DFT results

crystal, space group, system, method, result
tantalum arsenide, "I4_1md, tetragonal", "(100) facet, film 3.5 angstroms in thickness", r²SCAN, ⟨dNN⟩ 2.520 Å; extent of the slab's atomic coordinates along the surface normal 4.878 Å; shortest interatomic contact 2.473 Å
Ni2YGe2, "I4/mmm, tetragonal", "(100) facet, film 6.1 angstroms in thickness", PBE, ⟨dNN⟩ 2.447 Å; extent of the slab's atomic coordinates along the surface normal 4.458 Å; shortest interatomic contact 2.266 Å
ordered Ga0.4Al0.6Sb, "R3m, rhombohedral", "(11-20) facet, film 8.8 angstroms in thickness", PBE, ⟨dNN⟩ 2.683 Å; extent of the slab's atomic coordinates along the surface normal 7.227 Å; shortest interatomic contact 2.669 Å
Ge2SiP3, "Cm, monoclinic", "free-standing 2D crystal, 1-layer", PBE+D3(BJ), ⟨dNN⟩ 2.316 Å; thickness between the outermost atoms 4.915 Å; unit cell dimension a 3.585 Å; b 20.87 Å
rock salt zirconium carbide, -, "(001) facet, film 11.8 angstroms in thickness", PBE, ⟨dNN⟩ 2.309 Å; extent of the slab's atomic coordinates along the surface normal 9.395 Å; shortest interatomic contact 2.251 Å
AlCuNi, "Imm2, orthorhombic", "(010) facet, film 5.0 angstroms in thickness", PBE, ⟨dNN⟩ 2.481 Å; extent of the slab's atomic coordinates along the surface normal 3.263 Å; shortest interatomic contact 2.442 Å
Ga3AsSb2, Imm2, "(010) surface, 19.0 Å film", r²SCAN, ⟨dNN⟩ 2.523 Å; extent of the slab's atomic coordinates along the surface normal 17.42 Å; shortest interatomic contact 2.428 Å
zinc metasilicate, "C2/m, monoclinic", "(100) facet, film 5.9 angstroms in thickness", PBE, ⟨dNN⟩ 1.730 Å; extent of the slab's atomic coordinates along the surface normal 5.922 Å; shortest interatomic contact 1.647 Å
Ga3P2Sb, "Imm2, orthorhombic", "(010) facet, film 18.2 angstroms in thickness", PBE, ⟨dNN⟩ 2.427 Å; extent of the slab's atomic coordinates along the surface normal 16.66 Å; shortest interatomic contact 2.381 Å
NbVO4, "Imm2, orthorhombic", "(100) facet, film 3.9 angstroms in thickness", PBEsol, ⟨dNN⟩ 1.831 Å; extent of the slab's atomic coordinates along the surface normal 2.394 Å; shortest interatomic contact 1.799 Å
NbNaSeS, "P-6m2, hexagonal", "(11-20) facet, film 3.4 angstroms in thickness", LDA, ⟨dNN⟩ 2.539 Å; extent of the slab's atomic coordinates along the surface normal 2.085 Å; shortest interatomic contact 2.412 Å
titanium disulfide, "Pca2_1, orthorhombic", "(010) facet, film 11.8 angstroms in thickness", PBE, ⟨dNN⟩ 2.337 Å; extent of the slab's atomic coordinates along the surface normal 10.92 Å; shortest interatomic contact 2.265 Å
baddeleyite (zirconia), -, "(010) facet, film 7.9 angstroms in thickness", PBE, ⟨dNN⟩ 2.021 Å; extent of the slab's atomic coordinates along the surface normal 6.824 Å; shortest interatomic contact 1.924 Å
Bi2InSbS2Te4, Pm, "sheet, 1 layer", PBE+D3(BJ), ⟨dNN⟩ 2.874 Å; thickness between the outermost atoms 6.887 Å; unit cell dimension a 4.164 Å; b 7.257 Å
PdSeS, "Pca2_1, orthorhombic", "(100) facet, film 11.4 angstroms in thickness", PBEsol, ⟨dNN⟩ 2.267 Å; extent of the slab's atomic coordinates along the surface normal 9.646 Å; shortest interatomic contact 2.209 Å
silver indium telluride, "R3m, rhombohedral", "(11-20) facet, film 7.0 angstroms in thickness", PBE, ⟨dNN⟩ 2.762 Å; extent of the slab's atomic coordinates along the surface normal 5.335 Å; shortest interatomic contact 2.721 Å
silicon carbide, "P-6m2, hexagonal", "(11-20) facet, film 9.3 angstroms in thickness", PBE, ⟨dNN⟩ 1.707 Å; extent of the slab's atomic coordinates along the surface normal 8.045 Å; shortest interatomic contact 1.364 Å
orthorhombic BaF2, Pnma, "(010) surface, 8.2 Å film", PBE, ⟨dNN⟩ 2.585 Å; extent of the slab's atomic coordinates along the surface normal 6.758 Å; shortest interatomic contact 2.552 Å
AlGaNAs, "R3m, rhombohedral", "(11-20) facet, film 5.3 angstroms in thickness", PBE, ⟨dNN⟩ 2.041 Å; extent of the slab's atomic coordinates along the surface normal 4.595 Å; shortest interatomic contact 1.845 Å
ZrSiO4, I41/amd, "(110) surface, 4.7 Å film", PBEsol, ⟨dNN⟩ 1.731 Å; extent of the slab's atomic coordinates along the surface normal 4.237 Å; shortest interatomic contact 1.645 Å
Nb2CSb MAX phase, "P6_3/mmc, hexagonal", "(11-20) facet, film 8.3 angstroms in thickness", r²SCAN, ⟨dNN⟩ 2.322 Å; extent of the slab's atomic coordinates along the surface normal 7.567 Å; shortest interatomic contact 2.096 Å
BiSb3S3Te3, "Cm, monoclinic", "free-standing 2D crystal, thickness of 2 layers", PBE+D3(BJ), ⟨dNN⟩ 2.848 Å; thickness between the outermost atoms 16.85 Å; mean layer spacing 9.655 Å
Ga2SbBi, "R3m, rhombohedral", "(11-20) facet, film 11.2 angstroms in thickness", PBE, ⟨dNN⟩ 2.708 Å; extent of the slab's atomic coordinates along the surface normal 9.645 Å; shortest interatomic contact 2.675 Å
ordered Ga0.5Al0.5P, "P3m1, trigonal", "(11-20) facet, film 7.7 angstroms in thickness", PBEsol, ⟨dNN⟩ 2.321 Å; extent of the slab's atomic coordinates along the surface normal 6.176 Å; shortest interatomic contact 2.294 Å
C54 titanium disilicide, -, "(010) facet, film 6.2 angstroms in thickness", PBE, ⟨dNN⟩ 2.523 Å; extent of the slab's atomic coordinates along the surface normal 5.203 Å; shortest interatomic contact 2.490 Å
cubic indium nitride, -, "(110) facet, film 3.5 angstroms in thickness", PBEsol, ⟨dNN⟩ 2.042 Å; extent of the slab's atomic coordinates along the surface normal 1.805 Å; shortest interatomic contact 2.042 Å
alpha-quartz GeO2, P3121, "(0001) surface, 11.2 Å film", LDA, ⟨dNN⟩ 1.735 Å; extent of the slab's atomic coordinates along the surface normal 8.973 Å; shortest interatomic contact 1.714 Å
zinc telluride, -, "(110) facet, film 13.1 angstroms in thickness", PBE, ⟨dNN⟩ 2.634 Å; extent of the slab's atomic coordinates along the surface normal 11.31 Å; shortest interatomic contact 2.609 Å
InGaTe5, I-4, "(100) surface, 7.9 Å film", PBEsol, ⟨dNN⟩ 2.669 Å; extent of the slab's atomic coordinates along the surface normal 7.047 Å; shortest interatomic contact 2.579 Å
AgLi3, "P6_3/mmc, hexagonal", "(0001) facet, film 9.3 angstroms in thickness", PBEsol, ⟨dNN⟩ 2.731 Å; extent of the slab's atomic coordinates along the surface normal 6.859 Å; shortest interatomic contact 2.687 Å
WMoS4, Pmma, "sheet, 2 layers", PBE+D3(BJ), ⟨dNN⟩ 2.403 Å; thickness between the outermost atoms 9.217 Å; mean layer spacing 6.075 Å
nickel, -, "(110) facet, film 3.7 angstroms in thickness", PBEsol, ⟨dNN⟩ 2.319 Å; extent of the slab's atomic coordinates along the surface normal 2.276 Å; shortest interatomic contact 2.276 Å